monoclinic hafnium(IV) oxide, Pd replacing Hf (Pd_{Hf}), spin state with total moment 1 μB for defect charge -1 and 0 μB for defect charge -2, metastable form of the defect at charge -1
functional: r2SCAN
remark: a lower electronic state was found; such energies were too low in their lab check
vertical emission energy if radiative (electron capture at charge -1): 1.44 eV
vertical photoionization energy (electron release from charge -2): 4.01 eV

wurtzite aluminium nitride, Be-vacancy pair (Be_{Al}–V_{Al}), total magnetic moment 0 μB for q = 0 and 1 μB for q = -1
functional: HSE06
remark: the spin is unsure; may be a broken-symmetry spin state; such energies were too low in their lab check
vertical emission energy if radiative (electron capture at charge 0): 3.52 eV
vertical photoionization energy (electron release from charge -1): 4.76 eV
vertical emission energy if radiative (hole capture at charge -1): 0.84 eV
vertical photoionization energy (hole release from charge 0): 2.07 eV

m-zirconium(IV) oxide, S replacing O (S_{O}), O site surrounded by 3 Zr atoms averaging 2.09 Å away, m_tot(q = +1) = 1 μB, m_tot(q = 0) = 0 μB
functional: DD-r²SCAN
remark: it has rearranged away from the named sites; one charge is never the lowest (negative U); such values missed their lab check
vertical emission energy if radiative (electron capture at charge +1): 2.61 eV
vertical photoionization energy (electron release from charge 0): 5.12 eV

4H-carborundum, B-vacancy pair (B_{Si}–V_{Si}), at two h-type Si lattice sites, spin moment 2 μB in the -1 charge state and 3 μB in the -2 charge state, the -1 state being metastable rather than the lowest-energy form
functional: r2SCAN
remark: may be a broken-symmetry spin state; the spin is unsure; the pair isn't bound at some charges; such energies were too low in their lab check
vertical emission energy if radiative (electron capture at charge -1): 1.01 eV
vertical photoionization energy (electron release from charge -2): 1.44 eV
vertical emission energy if radiative (hole capture at charge -2): 1.17 eV
vertical photoionization energy (hole release from charge -1): 1.59 eV

hexagonal lanthanum sesquioxide, missing O atom (V_{O}), 4-fold La-coordinated O site, mean distance 2.39 Å, total magnetic moment 0 μB for q = +2 and 1 μB for q = +1, metastable configuration for q = +1
functional: DD-r²SCAN
remark: such values missed their lab check
vertical emission energy if radiative (electron capture at charge +2): 0.69 eV
vertical photoionization energy (electron release from charge +1): 2.96 eV

zincblende Si0.5Ge0.5, Fe replacing Si (Fe_{Si}), atomically ordered alloy, net magnetization 4 μB/cell (q = 0), 5 μB/cell (q = -1)
functional: DD-r²SCAN
remark: the spin is unsure; such values missed their lab check
vertical emission energy if radiative (electron capture at charge 0): 0.82 eV
vertical photoionization energy (electron release from charge -1): 0.90 eV
vertical emission energy if radiative (hole capture at charge -1): 0.20 eV
vertical photoionization energy (hole release from charge 0): 0.27 eV

c-elemental silicon, Ta in an interstitial position (Ta_{i}), total magnetic moment 1 μB for q = 0 and 0 μB for q = -1
functional: DD-r²SCAN
remark: such values missed their lab check
vertical emission energy if radiative (electron capture at charge 0): 0.14 eV
vertical photoionization energy (electron release from charge -1): 0.29 eV
vertical emission energy if radiative (hole capture at charge -1): 0.86 eV
vertical photoionization energy (hole release from charge 0): 1.01 eV

β-trisilicon tetranitride, C in an interstitial position (C_{i}), spin state with total moment 1 μB for defect charge -1 and 0 μB for defect charge -2, metastable form of the defect at charge -2
functional: r2SCAN
remark: such energies were too low in their lab check
vertical emission energy if radiative (electron capture at charge -1): 0.91 eV
vertical photoionization energy (electron release from charge -2): 3.45 eV
vertical emission energy if radiative (hole capture at charge -2): 1.54 eV
vertical photoionization energy (hole release from charge -1): 4.08 eV

alpha-quartz SiO2 (space group P3221), Zn on Si's site, net spin 2 μB at charge +2 and 1 μB at charge +1
functional: DD-r²SCAN
remark: it has rearranged away from the named sites; the same atoms are lower as another defect; the spin is unsure; such values missed their lab check
vertical emission energy if radiative (electron capture at charge +2): 6.84 eV
vertical photoionization energy (electron release from charge +1): 10.19 eV
vertical emission energy if radiative (hole capture at charge +1): 0.39 eV
vertical photoionization energy (hole release from charge +2): 3.74 eV

InGaZnO4 (indium gallium zinc oxide) (space group P2/m, no. 10), Ag replacing Ga (Ag_{Ga}), ordered cations, spin moment of 0 μB in the 0 charge state and 1 μB in the -1 charge state
functional: HISS
remark: such values missed their lab check
vertical emission energy if radiative (electron capture at charge 0): 1.14 eV
vertical photoionization energy (electron release from charge -1): 3.28 eV
vertical emission energy if radiative (hole capture at charge -1): 0.76 eV
vertical photoionization energy (hole release from charge 0): 2.91 eV

corundum (aluminum(III) oxide), Ca replacing Al (Ca_{Al}), total magnetic moment 2 μB for q = +1 and 1 μB for q = 0
functional: DD-r²SCAN
remark: such values missed their lab check
vertical emission energy if radiative (electron capture at charge +1): 6.64 eV
vertical photoionization energy (electron release from charge 0): 9.98 eV
vertical emission energy if radiative (hole capture at charge 0): 0.17 eV
vertical photoionization energy (hole release from charge +1): 3.51 eV

ordered Hf0.5Zr0.5O2 (space group Pc, no. 7), Pt replacing Hf (Pt_{Hf}), total magnetic moment 1 μB for q = -3 and 0 μB for q = -4
functional: HISS
remark: it has rearranged away from the named sites; one charge is never the lowest (negative U); the host also self-traps holes; such values missed their lab check
vertical emission energy if radiative (hole capture at charge -4): 2.87 eV
vertical photoionization energy (hole release from charge -3): 6.17 eV

monoclinic gallium sesquioxide, Ni replacing Ga (Ni_{Ga}), Ga site surrounded by 6 O atoms averaging 2.00 Å away, m_tot(q = 0) = 1 μB, m_tot(q = -1) = 2 μB
functional: HISS
remark: a lower electronic state was found; such values missed their lab check
vertical emission energy if radiative (electron capture at charge 0): 1.99 eV
vertical photoionization energy (electron release from charge -1): 4.59 eV

wurtzite gallium mononitride (space group P6_3mc, no. 186), Zn replacing Ga (Zn_{Ga}), total magnetic moment 1 μB for q = 0 and 0 μB for q = -1
functional: r2SCAN
remark: depends on the cell's size; such energies were too low in their lab check
vertical emission energy if radiative (electron capture at charge 0): 1.98 eV
vertical photoionization energy (electron release from charge -1): 2.34 eV
vertical photoionization energy (hole release from charge 0): 0.38 eV